crystal & symmetry & system & theory & remark & result & experiment \\
\hline
yttrium orthotantalate & P$\bar{4}$m2, tetragonal & - & GGA-PBE & - & computed energy band gap 2.45 eV & YTaO4 (phase not stated): optical gap = 5.2 eV (luminescence excitation spectrum) \\
ordered Cd$_{0.5}$Zn$_{0.5}$O & P3m1, trigonal & under 10 GPa pressure & PBE+U & - & lowest optical phonon frequency at Γ (imaginary shown as negative) 51.42 1/cm & - \\
CdSnGe$_2$O$_7$ & C2, monoclinic & - & MACE-MPA-0 (machine-learned potential) & - & formation energy per atom -1.72 eV per atom & - \\
TaMoCo$_6$ & P$\bar{6}$m2, hexagonal & ε$_{biax}$ = -2.25% in the (0001) plane, all other strains zero & EAM (force field) & - & E$_{strain}$ 18.65 meV/atom; half-trace of the in-plane stress tensor (compression negative) -11.65 GPa & - \\
Ge$_2$Bi$_2$Te$_5$ & Cm, monoclinic & uniaxial [100] strain of +0.75% & HSE06@PBE & - & computed energy band gap 0.43 eV & - \\
Hf$_3$Zr$_2$CN$_4$ & Immm, orthorhombic & - & GGA-PBEsol & - & formation energy per atom -1.82 eV per atom & - \\
AlIn3P4 & P-43m & +2% uniaxial strain along [110], other dimensions held & GGA-PBEsol & doubtful & orientationally averaged electronic relative permittivity ε$_r$,∞ 10.52; direction-averaged n(0) 3.243 & - \\
AgCu$_5$Sb$_2$ & Amm2, orthorhombic & (001) plane strained biaxially by -2% & GGA-PBE & - & longest Sb bond length in the first coordination shell 3.363 angstrom; strain component in the direction normal to (001) 3.403 % & - \\